am-InGaZnO₄, O atom (neighbours Zn at 2.09 Å (which has 5 O), Ga at 2.11 Å (5 O), In at 2.14 Å (5 O), In at 2.18 Å (5 O)), pristine structure from quench run 2, 1 eV line broadening, absolute energy scale set by the measured peak of ZnO | LAK with a full core hole on r2SCAN geometries (remark: not checked against measurements; a learned potential made the glass) | peak absorption cross section at the oxygen K edge (1st peak out of 5) 0.88 Mb | O K-edge XAS intensity at the top of peak 2 of 5 (as a cross section) 0.91 Mb | σ_peak (O K-edge XAS, peak 3 of 5) 0.75 Mb | cross section at the 4th of 5 maxima in the O K-edge XANES 0.64 Mb | cross section at the 5th of 5 maxima in the O K-edge XANES 0.43 Mb
wurtzite ZnO with 50% Mg on the cation sublattice, (0001)-oriented film at +2% epitaxial strain, biaxial, one Zn₂₄Mg₂₄O₄₈ special quasirandom structure, uniform switching through the hexagonal layered (h-BN-type) phase | r2SCAN+rVV10 | half of the polarisation reversal 2P_s along the c-axis 70.1 μC cm⁻² | mean anion displacement relative to the cations 1.011 angstrom | path-averaged effective charge of an anion -2.05 e
clean TiN(100), C atom (bonded to 2 H, N and C; one of 2 alike) of intact adsorbed trimethyl(pyrrolidino)silane, surface coverage 0.86 nm⁻² | r2SCAN ΔSCF on r2SCAN+rVV10 geometries (remark: not checked against measurements; the hole is probably overscreened in this small cell) | core-level C 1s binding-energy shift (relative to C bonded to 2 H, N and C in gaseous SiMe3(NC4H8), after adding the adsorbate-free surface's work function) -1.14 eV | final-state (screening) part of the C 1s shift (relative to C bonded to 2 H, N and C in gaseous SiMe3(NC4H8), after adding the adsorbate-free surface's work function) -1.97 eV
an isolated pair of neutral Ne and Si atoms, lowest electronic state found, positive if the Si end is positive | scalar-relativistic r2SCAN | μ(R = 0.35 Å) -3.30 D | μ(R = 0.4 Å) -3.36 D | μ(R = 0.45 Å) -3.36 D | μ(R = 0.5 Å) -3.38 D | μ(R = 0.6 Å) -1.38 D | μ(R = 0.7 Å) -3.09 D